r2SCAN predicts that ZrTa2C3 (Immm) has a theoretical density of 11.60 g/cc, an average distance from each atom to its closest neighbor of 2.244 Å, a length of lattice vector a of 3.204 Å, a b of 4.543 Å, a unit-cell edge length c of 9.620 Å and a mean distance between the zirconium site and the 6 closest atoms of 2.296 Å.

MACE-MPA-0 (machine-learned potential) gives BaGaTaO5 (C2/c) a bulk elastic modulus of 117 GPa.

r2SCAN predicts that Mg2ScPd3 (P4/mmm) (+3% uniaxial strain along [110]) (remark: without LO-TO splitting) has a highest Γ-point phonon frequency of 313 1/cm.

PBEsol gives MoNiSi (Imma) (on the lattice of MoNiGa) a bulk resistivity at room temperature of 59 μΩ cm.

TM gives LiYRhBi (F-43m) a calculated band gap of 0.3 eV.

PBEsol predicts that Al5InAs6 (P-31m) (-3% uniaxial strain along [1-100]) (remark: without LO-TO splitting) has a highest Γ-point phonon frequency of 313 1/cm.

WC gives ordered Ba0.5Sr0.5Mo0.5W0.5O4 (I-4m2) (remark: doubtful) a direction-averaged hole mass mh (harmonic mean) of 2.485 m0.

PBEsol gives Ti3Cu4Ge2 (P-62m) a bulk elastic modulus of 156 GPa.

r2SCAN predicts that Ag2VPO6 (C2/m) (at 4 GPa) has a frequency of the lowest Γ-point optical mode (negative values denote imaginary frequencies) of 16.25 1/cm, an ε∞ (isotropic average) of 4.795 and a directionally averaged long-wavelength refractive index of 2.190.

r2SCAN gives MoN (P6_3/mmc) (+2.4% biaxial strain in the (10-10) plane, other dimensions held) (remark: without LO-TO splitting) a highest Γ-point phonon frequency of 541 1/cm.

vdW-DF2 predicts that La4Ga2Si5Ge (C2) (remark: doubtful: it includes the strain energy of another functional's geometry) has a La2GaSi3–La2GaGe3 mixing energy (Imm2 endmembers as reference) of 1.656 meV/atom.

PBEsol predicts that In4Al2NSb3As2 (Pm) has a VRH shear modulus G of 25.15 GPa, a Hill Young's modulus EH of 65.72 GPa, a frequency of the highest optical mode at Γ in the computed cell of 487.4 1/cm, an In4Al2NSb5–In4Al2NAs5 mixing energy (Pm endmembers as reference) of -2.400 meV/atom, a Poisson's ratio from the Hill-averaged bulk and shear moduli of 0.307 and a polycrystalline longitudinal elastic wave velocity vl of 4.079 km/s.